Simulation summary

| compound | system | method | remark | result |
|---|---|---|---|---|
| HCOOH* → CHOH* + O* on Ru(10-15) at a p-cymene precoverage of 0.6 nm⁻² | 1.69 nm² cell, cymene: p-cymene | RPBE//rev-vdW-DF2 | the barrier may be far too high, as the path may not begin at the reactant's lowest pose; the search may have missed a lower arrangement of the layer | reverse activation barrier from the separately adsorbed products 1.63 eV |
| surface reaction SiH4(ads) + F(ads) → SiH3(ads) + HF(ads) on Mo(321) bearing 10.8 preadsorbed F per nm² | periodic surface cell of 1.11 square nanometres | RPBE//rev-vdW-DF2 | the layer rearranges into a higher form than its reference, and a lower one may exist | reverse activation barrier from the separately adsorbed products 1.29 eV |
| CO2(ads) → CO(ads) + O(ads) on Ir(211) at an O precoverage of 9.1 nm⁻² | periodic surface cell of 1.09 square nanometres | r2SCAN+rVV10//rev-vdW-DF2 | the same calculation in rev-vdW-DF2 missed its lab check on clean surfaces' barriers; the layer rearranges into a higher form than its reference, and a lower one may exist; the layer has a lower arrangement that the search missed; the search may have missed a lower arrangement of the layer | reverse activation barrier from the separately adsorbed products 0.81 eV |
| the reaction HCOOH* → HCOO* + H* on Rh(211) precovered with 2.8 CH2CHCH2 per nm² | 1.07 nm² cell | RPBE//rev-vdW-DF2 | - | reverse activation barrier from the separately adsorbed products 0.90 eV; energy of the transition state less that on the clean surface, both relative to the gas 0.50 eV |